Task: estimate the DFT-PBE result for a neutral tantalum vacancy (VTa) in Hf1 N2 Ta1 in #187 (36-atom cell).
Answer: average DOS within approximately ±0.4 eV of the Fermi level 0.342 states/eV per atom